Computed values

compound; space group; system; method; remark; result
V3Zn3Al; P63/m; (0001) surface, 6.5 Å film; r²SCAN; -; surface energy per unit area 1.82 J m⁻²
lithium gold hydride (LiAuH2); R-3m; (11-20) surface, 11.0 Å film; mBEEF; doubtful: it includes the strain energy of another functional's geometry; surface energy per unit area 0.25 J m⁻²
BaSrZrTaO6; F-43m; -; r²SCAN; -; E_form -3.35 eV atom⁻¹
titanium molybdenum carbide (TiMoC2); R-3m; (10-10) surface, 4.4 Å film; GGA-PBEsol; -; calculated band gap Eg 0.00 eV